Simulation summary

At the DFT (PBEsol) level, W3Cr2 (P4/mmm) shows a C33 of 518.7 GPa, a C44 of 113.7 GPa, a Poisson's ratio (Hill) of 0.309, an aggregate compressional wave velocity VP of 5.550 km s⁻¹, a vt (polycrystal) of 2.919 km s⁻¹ and a θD^el of 403.9 K.